Simulation summary

According to DFT-PBEsol, Ti3Ir2PdGaAl2 (Amm2) has a computed VBM–CBM gap of 0.00 eV.
According to DFT-PBEsol, the Cr-Ir compound CrIr5 (Cmmm) (parallel spins) has a V/N of 13.7 Å^3/atom.
At the PET-OMat-S (machine-learned potential) level, Li2ZnSiTe4 (I-42m) shows a min. optical phonon freq. at Γ (imag. as negative) of 56.10 cm^-1.
According to DFT-HSE06, CdAg2SiSeTe3 (P1) (P1 chemical order, 42% hetero-pairs) has a computed VBM–CBM gap of 0.92 eV.
According to PET-OMat-S (machine-learned potential), chromium aluminum boride (Cr3Al2B2) (Cmmm) (+1% equibiaxial strain in (001)) (remark: not the ground state) has a V/N of 10.9 Å^3/atom.
At the DFT-r2SCAN level, the Co-Pt-Ni-Al compound Co2Pt2Ni3Al7 (P4/mmm) shows a N(E) within ~0.4 eV of EF of 0.431 states/eV per atom.
According to rev-vdW-DF2, scandium bismuth nitride (Sc3BiN) (Pm-3m) has a min. optical phonon freq. at Γ (imag. as negative) of 131.4 cm^-1.
At the DFT-PBEsol level, the V-Mo-Ru compound V4Mo3Ru2 (P-3m1) shows a V/N of 13.8 Å^3/atom.
At the RPA@r2SCAN level, Sc2KRbP2O (I4mm) shows a formation energy per atom of -1.66 eV atom⁻¹.
At the rVV10 level, ReOF4 (C2/c) shows a formation energy per atom of -2.19 eV atom⁻¹.
At the DFT-PBEsol level, Li6Pb4TaNbN8 (C2) shows a strong optical absorption onset E_onset at 10 μm⁻¹ of 2.284 eV, a R at 589 nm of 33.07 %, a refractive index n (λ = 589 nm) of 3.689, a refractive index n (λ = 193 nm) of 1.719 and an extinction coefficient k at 193 nm of 2.157.
At the CAM-B3LYP level, magnesium titanium oxide (Mg6TiO8) (Fm-3m) (+2% strain along the [001] axis, no transverse cell relaxation) shows a min. optical phonon freq. at Γ (imag. as negative) of 175.2 cm^-1.